Calculated properties

[ωB97M-V/SMD//B3LYP-D4] scission of the In-O bond of In(OH)₂(H₂O)-OSn(OH)₃ by OH⁻ in aqueous medium, with In(OH)₂(H₂O)-OSn(OH)₃ a cluster model of an oxide of In, Ga, Zn or Sn such as IGZO or ITO, with 3 extra water molecules treated explicitly, 1 mol L⁻¹ etchant, via hydrolysis (remark: this method missed its lab check; includes the metal's uptake of water; the metal may hold too few waters; forms with a further bridge, which can be much lower, were left out): electronic energy of the transition state relative to the separated reactants (In-O breaks and H transfer) = -174.4 kJ/mol
[DFT-HSE06] amorphous In-Ga-Zn oxide (In:Ga:Zn = 2:3:1), O vacancy with one H 2.3 Å away (charge 0; as H on metal; the missing O was bonded to 2 In and 1 Ga; the metals nearest to the vacant site are Ga at 1.7 Å, In at 1.8 Å, In at 2.5 Å, Ga at 2.9 Å and Zn at 3.1 Å) (remark: not checked against measurements; a learned potential made the glass): energy relative to the mean of the two neighbouring charge states (positive if this form is never stable) = 0.94 eV
[DD-PBE0] O vacancy holding one H in amorphous Sn-Zn oxide (Sn:Zn = 1:1), site-averaged value (remark: a learned potential made the glass; not checked against measurements): reaction energy per H of filling the vacancy from H2 gas (negative if favourable) (charge 0 when empty and +1 when filled, Fermi level at the conduction band minimum) = 0.23 eV, reaction energy per H of filling the vacancy from H2 gas (negative if favourable) (charge +2 when empty and +1 when filled, Fermi level at the conduction band minimum) = -0.81 eV
[DFT-PBEsol] diffusion of the pair of substitutional Ti and a vacancy on Rh sites along the Σ3 (111)[11̄0] symmetric tilt grain boundary in CsCl-type RhAl (remark: not checked against measurements; not relaxed in its magnetic state): segregation energy from the same defect in bulk RhAl (negative if bound) = -1.85 eV